PBE0-D3(BJ)//ωB97X-D3(BJ) predicts that the gas-phase abstraction Sc(acac)3 + OH → Sc(CH3C(O)CHC(CH2)O)(acac)2 + H2O (acac: acetylacetonate) (remark: the same calculation in ωB97M-V missed its lab check on transition metals' reaction enthalpies) has a heat of reaction ΔH at 298 K of -99.2 kJ mol⁻¹.
PW6B95-D3(BJ)//ωB97X-D3(BJ) predicts that the reaction of TaH₂Cl₃ with H₂ to form TaH₃Cl₂ and HCl in the gas phase (remark: the same calculation in ωB97M-V missed its lab check on transition metals' reaction enthalpies) has a heat of reaction ΔH at 298 K of 144.9 kJ mol⁻¹.
CCSD(T)//ωB97X-D3(BJ) predicts that the gas-phase protolysis ScCl2I + HI → ScClI2 + HCl (remark: the same calculation in ωB97M-V missed its lab check on transition metals' reaction enthalpies) has a heat of reaction ΔH at 298 K of 8.5 kJ mol⁻¹.
PBE0-D3(BJ)//ωB97X-D3(BJ) predicts that the gas-phase ligand exchange Ni(CH2CHCH2)Cp + SiH2I2 → NiCpI + SiH2ICH2CHCH2 (remark: not checked against measurements) has a heat of reaction ΔH at 298 K of -28.3 kJ mol⁻¹.
ωB97M-V//ωB97X-D3(BJ) predicts that the gas-phase ligand exchange TaCp(CO)4 + Al(CH3)3 → Ta(CH3)(CO)4 + Al(CH3)2Cp (remark: not checked against measurements) has a heat of reaction ΔH at 298 K of 230.5 kJ mol⁻¹, a molar Gibbs energy change on reaction at 100 °C and a pressure of 1 bar of 223.5 kJ mol⁻¹, a molar Gibbs energy change on reaction at 200 °C and a pressure of 1 bar of 221.4 kJ mol⁻¹, a molar Gibbs energy change on reaction at 300 °C and a pressure of 1 bar of 219.2 kJ mol⁻¹ and a molar Gibbs energy change on reaction at 400 °C and a pressure of 1 bar of 216.9 kJ mol⁻¹.
CCSD(T)//ωB97X-D3(BJ) gives Br + Ga(CH₃)₃ → HBr + Ga(CH₂)(CH₃)₂ (abstraction, gas phase) a heat of reaction ΔH at 298 K of 48.2 kJ mol⁻¹.
PBE0-D3(BJ)//ωB97X-D3(BJ) predicts that the gas-phase ligand exchange VOCl₃ + (CH₃)₂NNH₂ → VO(CH₃N(CH₃)NH)Cl₂ + HCl (remark: the same calculation in ωB97M-V missed its lab check on transition metals' reaction enthalpies) has a heat of reaction ΔH at 298 K of -33.7 kJ mol⁻¹.
PW6B95-D3(BJ)//ωB97X-D3(BJ) predicts that the reaction of SiHCl₃ with CH₃SH to form SiHCl₂SCH₃ and HCl in the gas phase has a heat of reaction ΔH at 298 K of 27.9 kJ mol⁻¹.
PBE0-D3(BJ)//ωB97X-D3(BJ) gives the reaction of AlH(CH₃)Cl with H₂ to form AlH₂Cl and CH₄ in the gas phase a heat of reaction ΔH at 298 K of -8.0 kJ mol⁻¹.
PW6B95-D3(BJ)//ωB97X-D3(BJ) predicts that the gas-phase abstraction Hf(CH3O)4 + NH2 → Hf(CH3O)3(HCHO) + NH3 (remark: the same calculation in ωB97M-V missed its lab check on transition metals' reaction enthalpies) has a heat of reaction ΔH at 298 K of -56.7 kJ mol⁻¹.
ωB97M-V//ωB97X-D3(BJ) predicts that the gas-phase protolytic ligand exchange SiH₂(N(CH₃)₂)(OCH₃) + CH₃OH → SiH(N(CH₃)₂)(OCH₃)₂ + H₂ has a heat of reaction ΔH at 298 K of -110.5 kJ mol⁻¹, a molar Gibbs energy change on reaction at 100 °C and a pressure of 1 bar of -92.6 kJ mol⁻¹, a molar Gibbs energy change on reaction at 200 °C and a pressure of 1 bar of -87.6 kJ mol⁻¹, a molar Gibbs energy change on reaction at 300 °C and a pressure of 1 bar of -82.8 kJ mol⁻¹ and a molar Gibbs energy change on reaction at 400 °C and a pressure of 1 bar of -78.2 kJ mol⁻¹.
CCSD(T)//ωB97X-D3(BJ) predicts that the ligand redistribution Ga(C₂H₅)F₂(g) + Zn(C₂H₅)₂(g) → Ga(C₂H₅)₂F(g) + Zn(C₂H₅)F(g) (remark: not checked against measurements) has a heat of reaction ΔH at 298 K of -8.9 kJ mol⁻¹.
CCSD(T)//ωB97X-D3(BJ) predicts that the gas-phase reaction of MoO₂F₂ with CH₃CH(CH₃)OH giving MoO₂(CH₃CH(CH₃)O)F and HF (remark: the same calculation in ωB97M-V missed its lab check on transition metals' reaction enthalpies) has a heat of reaction ΔH at 298 K of -11.1 kJ mol⁻¹.
ωB97M-V//ωB97X-D3(BJ) gives the gas-phase oxidative addition Rh(EtCp) + SiHCl3 → RhH(SiCl3)(EtCp) (remark: this method missed its lab check on transition metals' reaction enthalpies; an atom bridges the metal and another atom in the product) a heat of reaction ΔH at 298 K of -213.7 kJ mol⁻¹, a molar Gibbs energy change on reaction at 100 °C and a pressure of 1 bar of -140.2 kJ mol⁻¹, a molar Gibbs energy change on reaction at 200 °C and a pressure of 1 bar of -119.7 kJ mol⁻¹, a molar Gibbs energy change on reaction at 300 °C and a pressure of 1 bar of -99.2 kJ mol⁻¹ and a molar Gibbs energy change on reaction at 400 °C and a pressure of 1 bar of -78.8 kJ mol⁻¹.
ωB97M-V//ωB97X-D3(BJ) gives the gas-phase abstraction Ni(tmeda)Cl2 + NH2 → Ni(CH3N(CH3)CH2CHN(CH3)CH3)Cl2 + NH3 (tmeda: tetramethylethylenediamine) (remark: this method missed its lab check on transition metals' reaction enthalpies; spin-contaminated) a heat of reaction ΔH at 298 K of -72.0 kJ mol⁻¹, a molar Gibbs energy change on reaction at 100 °C and a pressure of 1 bar of -77.6 kJ mol⁻¹, a molar Gibbs energy change on reaction at 200 °C and a pressure of 1 bar of -78.7 kJ mol⁻¹, a molar Gibbs energy change on reaction at 300 °C and a pressure of 1 bar of -79.7 kJ mol⁻¹ and a molar Gibbs energy change on reaction at 400 °C and a pressure of 1 bar of -80.6 kJ mol⁻¹.
rev-vdW-DF2//PBE0-D3(BJ) gives the gas-phase reaction CH3CH2N(CH3)CH3 → HN(CH3)2 + C2H4 (remark: not checked against measurements) a ΔH_rxn at 298 K of 89.6 kJ mol⁻¹.
r2SCAN-D4//ωB97X-D3(BJ) predicts that the reaction of Ta(NH₂)₃Br₂ with NH₃ to form Ta(NH₂)₄Br and HBr in the gas phase (remark: the same calculation in ωB97M-V missed its lab check on transition metals' reaction enthalpies) has a heat of reaction ΔH at 298 K of 67.3 kJ mol⁻¹.